Calculated properties

a-InGaZnO4 obtained at a quenching rate of 270 K ps⁻¹, O atom (bonded to 2 Ga and 1 Zn; to 3 Ga and 1 Zn without the defect; 2.01 Å from the defect) at an O vacancy (charge +2; the missing O was bonded to 1 In, 1 Ga and 2 Zn; nearest metals Ga at 2.2 Å, In at 2.4 Å, Zn at 2.7 Å, Zn at 2.9 Å and Ga at 3.3 Å) by HSE06 on r²SCAN geometries (remark: such values missed their lab check; a learned potential made the glass) -> electric quadrupole coupling constant C_Q of the O-17 nucleus 5.05 MHz
a-SiO2 with a surface OH coverage of 4.1 per nm², reaction O-H* + MoO2Cl2 → O-MoO2Cl* + HCl at a full inhibitor layer of 1,3-diisopropylimidazol-2-ylidene (bound by IiPr + H* → C9H17N2*; 0.7 per nm²), 1.45 nm² surface unit cell, gas-phase pressure of 10 Pa by transition-state theory on optB88-vdW//r²SCAN+rVV10 (remark: not checked against measurements; from a constrained structure, not a true saddle; one patch of a glass that a learned potential made; the slab has a lower form; with estimated vibrations) -> log10 of net reaction events per site per second at 250 °C, disregarding competing reactions 4.1, log10 of net reaction events per site per second at 400 °C, disregarding competing reactions 3.6, log10 of net reaction events per site per second at 550 °C, disregarding competing reactions 3.1